- Y2ThRu6 in C2/c: PBEsol mean atomic volume 18 A^3/atom
- gadolinium pyrosilicate in Fd-3m, no. 227: HSE06 calculated band-gap energy 6.0 eV